Simulation summary

## MoGeSi [Cm]
LDA results
DOS near E_F (about ±0.2 eV): 0.123 states/eV per atom

## AlCoO3 [Pm-3m]
LDA results
DOS near E_F (about ±0.2 eV): 0.745 states/eV per atom
near-E_F spin polarization: -62.91 %
largest local magnetic moment (spin contribution): 0.883 μB

## Hg3Li [P63/mmc, no. 194], same cell size and shape as Hg3Ga
PBE results
DOS near E_F (about ±0.2 eV): 0.309 states/eV per atom

## AgCuMn2As2 [P-4m2], on the lattice of AgCuMn2P2
PBEsol results
DOS near E_F (about ±0.2 eV): 0.345 states/eV per atom
largest local magnetic moment (spin contribution): 2.803 μB

## Ni2B [I4/mcm, no. 140]
TPSS results
DOS near E_F (about ±0.2 eV): 0.598 states/eV per atom

## SbGaSe2Te [Cm], +1.2% uniaxial strain along [001]
PBE+D3(BJ) results
DOS near E_F (about ±0.2 eV): 0.183 states/eV per atom
strain energy: 0.614 meV per atom
σ_uniaxial (tensile > 0): 0.649 GPa

## ordered Sn0.75Ge0.25 [C2/m, no. 12]
PBEsol results
DOS near E_F (about ±0.2 eV): 0.447 states/eV per atom

## TaNbO2Se2, two-dimensional crystal
WC results
DOS near E_F (about ±0.2 eV): 0.483 states/eV per atom

## ordered Sn0.5Ge0.5 [P2/c, no. 13]
PBEsol results
DOS near E_F (about ±0.2 eV): 0.463 states/eV per atom

## L12 TaIr3 [Pm-3m, no. 221]
r2SCAN+SOC results
DOS near E_F (about ±0.2 eV): 0.318 states/eV per atom
average Fermi velocity: 6.235 10⁵ m/s
isotropic shear modulus μ (Hill approximation): 225.1 GPa
aggregate Young's modulus Y (VRH): 555.6 GPa
single-crystal elastic constant C11: 575.0 GPa
single-crystal elastic constant C12: 235.0 GPa

## CsCl-type AuZn, -2% equibiaxial strain in (001)
PBEsol results
DOS near E_F (about ±0.2 eV): 0.235 states/eV per atom
average Fermi velocity: 14.51 10⁵ m/s
strain energy: -1.089 meV per atom
average in-plane normal stress (+ tensile, − compressive): -0.525 GPa

## Hf2TiVN4 [Cmmm, no. 65], +2% equibiaxial strain in (001)
RPBE results
DOS near E_F (about ±0.2 eV): 0.397 states/eV per atom
near-E_F spin polarization: -10.59 %
largest local magnetic moment (spin contribution): 1.429 μB

## AgCuSn8 [C222]
r2SCAN results
DOS near E_F (about ±0.2 eV): 0.399 states/eV per atom

## ordered PdGe0.5Si0.5 [Pmn21, no. 31], -3% biaxial (010) strain at constant perpendicular cell length
PBEsol results
DOS near E_F (about ±0.2 eV): 0.227 states/eV per atom
strain energy: 32.92 meV per atom
average in-plane normal stress (+ tensile, − compressive): -12.38 GPa

## ordered In0.75Ga0.25P [I422, no. 97]
PBE results
DOS near E_F (about ±0.2 eV): 0.533 states/eV per atom

## NbRh [Pmma, no. 51], shear strain of +4.5% between the [010] and [100] directions
SCAN results
DOS near E_F (about ±0.2 eV): 0.885 states/eV per atom
average Fermi velocity: 4.243 10⁵ m/s

## RuNbN2 [P4/mmm, no. 123], at a pressure of 12 GPa
PBE results
DOS near E_F (about ±0.2 eV): 0.498 states/eV per atom
average Fermi velocity: 4.193 10⁵ m/s

## B2 TiRu [Pm-3m, no. 221]
r2SCAN results
DOS near E_F (about ±0.2 eV): 0.237 states/eV per atom
average Fermi velocity: 6.662 10⁵ m/s

## BiCu2Sn [Pmmn, no. 59]
LDA results
DOS near E_F (about ±0.2 eV): 0.387 states/eV per atom

## Ca2LaCP [P4mm, no. 99], -0.75% equibiaxial strain in (001)
WC results
DOS near E_F (about ±0.2 eV): 0.081 states/eV per atom

## WZrS4, two-dimensional crystal, in-plane uniaxial ε = -1%, ⊥ shortest lattice translation
PBEsol results
DOS near E_F (about ±0.2 eV): 0.596 states/eV per atom

## Pd2CoNi [Fm-3m, no. 225], at a pressure of 6 GPa
PBE results
DOS near E_F (about ±0.2 eV): 0.963 states/eV per atom
average Fermi velocity: 3.064 10⁵ m/s
near-E_F spin polarization: -70.23 %
largest local magnetic moment (spin contribution): 2.181 μB

## NaAgH2O2 [Pm, no. 6]
PBE+D4 results
DOS near E_F (about ±0.2 eV): 0.039 states/eV per atom

## sobolevskite (PdBi) [P63/mmc, no. 194], same cell size and shape as PdTe
vdW-DF-cx results
DOS near E_F (about ±0.2 eV): 0.432 states/eV per atom
average Fermi velocity: 8.902 10⁵ m/s